Compound	System	Method	Remark	C_Q (e²qQ/h) of ⁶⁷Zn [MHz]	Asymmetry parameter η of the electric field gradient tensor
low-density non-crystalline InGaZnO4 (mass density 5.24 g/cm³)	Zn atom (with a share of the trapped electrons; neighbours O at 1.92, 1.93 and 2.37 Å; nearest metal Ga at 2.41 Å; 1.9 Å from the defect) at an O vacancy (charge 0; the missing O was bonded to 2 Ga and 1 Zn; nearest metals Ga at 1.7 Å, Ga at 1.8 Å, Zn at 1.9 Å, Zn at 2.9 Å and Zn at 3.6 Å)	LAK on r2SCAN geometries	such values missed their lab check; a learned potential made the glass	33.8	0.23